First-principles data

Calculations on Cl substituting for Si at the (113) twin boundary in C54 TiSi2 (one solute atom per 0.72 nm², with a the shortest axis and c the longest) with GGA-PBEsol (remark: not checked against measurements; the fracture surfaces are metastable) yield a Rice-Wang ΔW_sep per solute, most favorable free-surface site on either side of the fracture (< 0 embrittling) of -2.90 eV.

Calculations on the aqueous cleavage of the Si-O bond of SiH(OSiH3)2-OSiH3 (a cluster model of hydrogen silsesquioxane) by acid hydrolysis with H3O⁺ (extra explicit waters: 3, etchant: 1 M, mechanism: associative) with PBE0-D3(BJ)/SMD//B3LYP-D4 (remark: this method missed its lab check; probably too high, as the hydronium must stay beside the bond) yield a reactant-complex free energy at 25 °C, referenced to the free reactants of 44.4 kJ/mol, a Gibbs free energy difference ΔG at 25 °C of transition state 1 (Si-O formation accompanied by H transfer) with respect to the sum of the isolated reactants of 89.0 kJ/mol, a ΔG of the first intermediate (adduct) vs. separated reactants at 25 °C of 79.7 kJ/mol, a ΔG of the second intermediate vs. separated reactants (adduct, 25 °C) of 81.3 kJ/mol, a free energy of the second transition state (Si–O bond breaking and hydrogen transfer) with respect to the isolated reactants at 25 °C of 87.9 kJ/mol and a relative Gibbs energy of the post-reaction complex (25 °C, separated reactants as zero) of 52.0 kJ/mol.

With harmonic transition-state theory on rev-vdW-DF2, we obtain for the reaction Al(Me-amd)(CH3)2* → Al(Me-amd)(CH3)* + CH3* on Al-terminated RuAl(100) (Me-amd: N,N'-dimethylacetamidinate) (remark: this method missed its lab check on barriers) a log10 k_fwd (s⁻¹) at 200 °C of 5.8, a log10 k_fwd (s⁻¹) at 300 °C of 7.6, a log10 k_fwd (s⁻¹) at 400 °C of 8.9, a log10 of the reverse reaction rate per site in s⁻¹ at unit coverages and 300 °C of 7.0 and a common logarithm of the reaction probability per molecule striking the surface from the gas at 300 °C of 0.0.

With harmonic transition-state theory on optB88-vdW//rev-vdW-DF2, we obtain for scission of CH3N(CH3)CHCHN(CH3)CH3* into CH3N(CH2)CHCHN(CH3)CH3* and H* on the (100) face of the δ phase of Ni2Si terminated by Ni (axes b < a < c) (remark: the same calculation in rev-vdW-DF2 missed its lab check on barriers) a log10 k_fwd (s⁻¹) at 200 °C of 5.9, a log10 k_fwd (s⁻¹) at 300 °C of 7.3, a log10 k_fwd (s⁻¹) at 400 °C of 8.2, a log10 of the reverse reaction rate per site in s⁻¹ at unit coverages and 300 °C of 7.2 and a common logarithm of the reaction probability per molecule striking the surface from the gas at 300 °C of 0.0.